Simulation summary

[AM05] Sc3Rh4Zn (#166) (remark: doubtful: it includes the strain energy of another functional's geometry): formation energy from the elements = -0.86 eV/atom
[WC] Ca2PtNi3 (#166): electronic DOS in a window of about ±0.2 eV centered on the Fermi energy = 0.877 states/eV per atom
[LDA] MnCo2Ni9 (#123): magnetic moment per atom = 1.04 μ_B/atom
[PBEsol] Nb5Mo3 (#123), under an applied pressure of 15 GPa: volume per atom = 15.6 Å^3/atom